First-principles data

r2SCAN run on InSn2Te3 in C2/m, #12 finished: theoretical band gap = 0.00 eV
PBEsol run on BeCdSi2P4 in I-4, #82 finished: lowest zone-centre optic mode frequency (negative when imaginary) = 100.5 cm^-1, one-third of the trace of the high-frequency dielectric tensor = 10.75, direction-averaged lattice contribution to the thermal conductivity at 300 K = 21.11 W m⁻¹ K⁻¹, in-plane (⊥ c) lattice thermal conductivity at 300 K = 21.85 W m⁻¹ K⁻¹, c-axis component of the lattice thermal conductivity tensor at 300 K = 19.63 W m⁻¹ K⁻¹, average lattice thermal conductivity of the isotopically pure crystal at 300 K = 22.15 W m⁻¹ K⁻¹
r2SCAN run on Ca2Mg4Pd3Pt in Amm2, #38 finished: V/N = 20.7 Å^3/atom
PET-OMat-S (machine-learned potential) run on Au6LiAg in Cmmm finished: S-wave velocity of the polycrystalline material = 1.223 km/s, elastic Debye temperature θ_D = 159.0 K
PBEsol run on TiW5Si4 in P4/mmm, #123 finished: bulk modulus K = 234 GPa
r2SCAN run on YLu3Co4 in Cm, #8 finished: average nearest-neighbor distance around Y (CN = 7) = 2.906 angstrom, average nearest-neighbor distance around Lu (CN = 7) = 2.882 angstrom
GW (G0W0 from HSE06) run on Ba3WO6 in R-3, #148 finished: theoretical band gap = 4.94 eV
PBEsol run on CaMg2Sb2 in P-3m1, #164, +2% equibiaxial strain in (0001) finished: out-of-plane strain normal to (0001) = -1.331 %